Calculated properties

| compound | symmetry | case | theory | remark | result |
|---|---|---|---|---|---|
| wurtzite AlN | P63mc | As on Al's site, net spin 0 μB at charge +2 and 1 μB at charge +1 | DD-r2SCAN | one charge is never the lowest (negative U); such values missed their lab check | full width at half maximum of the emission band at 0 K for electron capture at charge +2 0.60 eV; PL FWHM (0 K, hole capture, initial charge +1) 0.77 eV |
| 4H-SiC | P63mc | C on Si's site next to Mg on Si's site, on the hexagonal site of Si and the quasi-cubic site of Si, net spin 2 μB at charge 0 and 1 μB at charge -1, in a metastable form at charge -1 | DD-r2SCAN | the spin is unsure; the carrier changes its orbital on the way; from an extrapolated curve; such barriers missed their lab check, and real ones can be far lower | classical electron trapping barrier from configuration-coordinate potential energy curves, defect charge 0 before capture 2.44 eV |
| near-interface N vacancy in SiO₂/GaN(11̄00) | - | 6.2 Å into the GaN from interface 1, total charge +1, reaction: the N vacancy + H2 → 2 H on its cations | HSE06 + transition-state theory with a kT/h prefactor | one path at one site in one model; not checked against measurements | common logarithm of the zero-point-corrected back-reaction rate in s⁻¹ at 125 °C -11.9; common logarithm of the zero-point-corrected back-reaction rate in s⁻¹ at 400 °C -1.5 |
| 2H-MoSe2 (P63/mmc) with S on 6.25% of the Se sites (2.0×10²¹ cm⁻³) | - | bulk layered crystal, periodic array of neutral dopants, at the undoped r2SCAN+rVV10 lattice, no spin-orbit coupling | HSE06 on r2SCAN+rVV10 geometries | this method missed its lab check | theoretical change in the gap between the host-like VBM and CBM on doping 0.005 eV |
| CH₃CH₂I adsorbed on Mo(110) with an Br precoverage of 5.3 nm⁻² | - | periodic surface cell of 1.12 square nanometres | RPBE//rev-vdW-DF2 | the same calculation in rev-vdW-DF2 missed its lab check on clean surfaces | Ead (negative = bound) 0.19 eV; ΔΔE_ads vs. clean surface (positive = weaker binding) 0.75 eV |
| monoclinic HfO₂ | - | Ta incorporated on the Hf sublattice neighboring the H interstitial, charge -1, spin 1/2, about C1 symmetry, nucleus: O with 2 Hf at 2.01 to 2.09 Å, 1 Ta at 2.09 Å and 1 H at 2.14 Å, 2.09 Å from the atom with the most spin | DD-PBE0 on HSE06 geometries | - | isotropic hyperfine interaction with the oxygen-17 nucleus 2.56 MHz; anisotropic part b of the ¹⁷O hyperfine interaction (A∥ = a_iso + 2b) -4.11 MHz; e²qQ/h for ¹⁷O -2.00 MHz; local spin population from Voronoi analysis 0.040 electrons |
| bare, unpassivated (100) TiN | - | surface Ti atom (bonded to 5 N, and to Si of the adsorbate; 0.1 Å below the adsorbate-free surface's top heavy atom) beside reacted SiBr4 (split into Br3Si (on Ti) and Br (on Ti)), at a coverage of 0.86/nm² | r2SCAN ΔSCF on r2SCAN+rVV10 geometries | its lab check passed, but had no case like this; other products may be lower | binding energy offset of the titanium 2p3/2 photoemission peak from the substrate's own peak 0.06 eV; Ti 2p3/2 CLS in the initial-state approximation, relative to the substrate peak 0.06 eV; Ti 2p3/2 core-level shift from the substrate line (final-state part only) 0.00 eV |
| Si dangling-bond defect of the Si_2O≡Si type near the interface of SiO₂ on Si(001) | - | 1.2 Å into the Si from interface 1, total charge 0, reaction: Si-H + HCl → Si-Cl + H2 | hybrid DFT (HSE06) | one path at one site in one model; the reactants have a lower arrangement; not checked against measurements | energy of the initial state with respect to a lone neutral passivated site and a free HCl molecule 0.72 eV |
| c-BN | - | O incorporated on the N sublattice neighboring the H interstitial, charge +1, spin 1/2, about C3v symmetry, nucleus: B with 1 H at 1.22 Å and 3 N at 1.51 Å, 1.22 Å from the atom with the most spin | hybrid DFT (HSE06) | this charge is never the stable one | boron-11 quadrupole coupling constant (QCC) 0.26 MHz; η_EFG 0.00; local spin population from Voronoi analysis 0.262 electrons; s-projected spin magnetization within the atom's PAW sphere 0.025 electrons; p-projected spin magnetization within the atom's PAW sphere 0.291 electrons |
| antipolar orthorhombic (Pbca) Hf0.75Zr0.25O2 with Sc on 6.25% of the cation sites and compensating vacancies on 1.56% of the O sites | - | stress-free, one quasi-random Hf23Zr7Sc2O63 cell | DFT (r2SCAN) | not checked against measurements | pseudocubic short-axis length 5.017 Å; intermediate-length cell edge in the pseudocubic setting 5.082 Å; maximum pseudocubic lattice parameter 5.232 Å |
| unpassivated RuO₂(110) surface | - | etch step *OH + *OH → *O + H2O(g) (H2O forming from OH and a neighbouring OH; once the site has reacted with 2 HCl), in-plane supercell area: 1.18 nm2 | r2SCAN+rVV10 | r2SCAN+rVV10's magnetism here may be an artefact; the initial surface may have a lower form | ZPE correction to Ea -0.16 eV; ΔZPE for the step to the separated products -0.16 eV |
| single W adatom on bare rutile TiO2(110) | - | unreacted with the surface | HSE06+D3(BJ)//r2SCAN+rVV10 | the same calculation in r2SCAN+rVV10 missed its lab check; rests on an intact structure that is metastable against reacting with the surface; the program warned about an electronic state; depends on the slab's thickness | −E_ads, relative to the free atom (positive for stable adsorption) 3.29 eV |
| CH₃CHC* dissociating to CH₂CHC* + H* on Al/Cu-terminated η2-CuAl(001) (b < c < a) | - | - | harmonic transition-state theory on RPBE//rev-vdW-DF2 | the barrier may be too low, as DFT didn't follow the whole path | log10 kf(200 °C) in s⁻¹ -1.1; log10 kf(300 °C) in s⁻¹ 1.2; log10 kf(400 °C) in s⁻¹ 2.8; lg(k_rev/s⁻¹) at 300 °C, site-normalised, unit coverages 6.2 |
| SiHCl2 adsorbed on Ni/Si-terminated NiSi(111) precovered with 1.9 Me-amd per nm² | - | 1.54 nm² cell, Me-amd: N,N'-dimethylacetamidinate | r2SCAN+rVV10//rev-vdW-DF2 | the same calculation in rev-vdW-DF2 missed its lab check on clean surfaces; the layer rearranges into a higher form than its reference, and a lower one may exist; the search may have missed a lower arrangement of the layer | formation energy relative to HCl(g), SiH₄(g) and H₂(g) -2.77 eV |
| product complex of the gas-phase reaction MoO2(acac)2 + SiH(NH2)3 → MoH(O)2(acac) + Si(NH2)3(OC(CH3)(CHC(O)(CH3))) | - | singlet; second reactant: a molecular model of a hydride on nitride; surface modeled: silicon nitride; acac: acetylacetonate | ωB97M-V//ωB97X-D3(BJ) | not checked against measurements | relative enthalpy at 298 K (vs. separated reactants) -47.7 kJ/mol |
| alpha-GeSe | Pnma | Cd on Ge's site | DD-RSH-CAM | - | most positive thermodynamically stable charge state 0.00 e |
| Ga-Zn-O in the amorphous phase (Ga:Zn at. ratio 2:1) | - | Zn atom (bonded to 4 O; 2.72 Å from the defect) at interstitial H (charge +1; as a hydroxyl; nearest metals Zn at 2.4 Å, Zn at 2.5 Å, Ga at 2.6 Å, Zn at 2.7 Å and Ga at 3.0 Å) | HSE06 on r2SCAN geometries | such values missed their lab check; a learned potential made the glass; includes a lasting rearrangement of the glass | C_Q (e²qQ/h) of ⁶⁷Zn -27.2 MHz |
| Rh(hfac)(CO)2 adsorbed on Rh(211) precovered with 5.6 CH3 per nm² | - | 1.78 nm² cell, hfac: hexafluoroacetylacetonate | RPBE//rev-vdW-DF2 | the same calculation in rev-vdW-DF2 missed its lab check on clean surfaces | Ead (negative = bound) 2.18 eV; ΔΔE_ads vs. clean surface (positive = weaker binding) 3.54 eV |
| a single Cu adatom on Au(111) under 3% of biaxial tension | - | - | transition-state theory on RPBE with r2SCAN+rVV10's prefactor | not checked against measurements; the prefactor is assumed, and may be tenfold off | adatom-surface atom exchange rate per path at 25 °C 3e+08 s⁻¹; adatom-surface atom exchange rate per path at 100 °C 1.9e+09 s⁻¹; adatom-surface atom exchange rate per path at 250 °C 1.6e+10 s⁻¹; adatom-surface atom exchange rate per path at 400 °C 5.2e+10 s⁻¹ |
| diamond-cubic Ge | Fd3̄m | substitutional In dopant neighboring a substitutional S dopant, at the measured lattice, charge 0, spin 1/2, about C3v symmetry, nucleus: Ge with 4 Ge at 2.45 to 2.46 Å, 2.45 Å from the atom with the most spin, mean of 6 alike | r2SCAN on HSE06 geometries | the cell is far too small for this state; sensitive to the k-mesh; the isotropic part lacks core polarization | isotropic ⁷³Ge hyperfine constant -7.40 MHz; ⁷³Ge axial hyperfine parameter b (defined by A∥ = a + 2b) -0.46 MHz |
| A-La₂O₃ | - | Si incorporated on the La sublattice neighboring Si incorporated on the La sublattice, charge 0, atom: Si with 3 O at 1.72 to 1.81 Å and 1 La at 3.23 Å, part of the defect | r2SCAN ΔSCF | such values missed their lab check; the frozen core may make Si's shifts 10 to 20% too large | Si 2p BE shift referenced to the silicon-on-lanthanum defect with charge +1 -1.64 eV; initial-state term of ΔEB(Si 2p) (reference: Si on the La site, defect charge +1) -1.04 eV; core-hole screening contribution to the Si 2p binding-energy shift with respect to substitutional Si_La with charge +1 -0.60 eV |
| the reaction HfH(cyclo[CCHCHCHCH])Cp(NH)Cl* → HfH(cyclo[CCHCHCHCH])CpCl* + NH* on Hf/N-terminated HfN(100) | - | - | RPBE//rev-vdW-DF2 | the barrier may be too low, as DFT didn't follow the whole path | energy barrier for the surface reaction from the adsorbed initial state 2.19 eV |
| Bi diffusion along the coincidence interface of Cu(111) with N-terminated TiN(111) | - | matched at 4:3 surface cells, rotated by 30°, TiN strained by -2.4% and -2.4% | RPBE | the same calculation in r2SCAN missed its lab check; an idealized interface | [1̄01] diffusion activation energy, migration plus any defect formation 1.09 eV; [12̄1] diffusion activation energy, migration plus any defect formation 1.09 eV; activation energy in the easiest direction minus the bulk value -0.17 eV; lowest grain-boundary diffusion activation energy relative to bulk, including the segregation energy -0.51 eV |
| porous organosilicate glass (SiCOH) with two methyl groups to three Si (modelled as Si27C18O45H54) | - | reaction Si-CH3 + CH3OH → Si-OCH3 + CH4 of one molecule with one Si-CH3 bond, at one 1.84 Å bond picked as typical, with the attacked Si bonded to 3 O and 1 C, and the leaving C to 3 H and 1 Si at angles of 111°, 111° and 111° to the bond | PBE0-D3(BJ) on r2SCAN+rVV10 geometries | not checked against measurements; the glass is a bond-switching model | pre-reactive complex energy relative to the separated reactants (free molecule and empty glass) -0.47 eV |